{"compound": "W(110) (clean surface)", "system": "surface W atom (bonded to H and 10 W, and to P of the adsorbate; level with the adsorbate-free surface's top heavy atom; one of 2 alike) beside reacted PH3 (split into HP (on W) and 2 × H (on W)), coverage 0.88 × 10¹⁴ cm⁻²", "method": "r2SCAN+rVV10", "remark": "other products may be lower", "bond length W-H [Å]": 2.00, "shortest bond length W-W [Å]": 2.69, "longest bond length W-W [Å]": 3.36, "bond length W-P (to the adsorbate) [Å]": 2.39}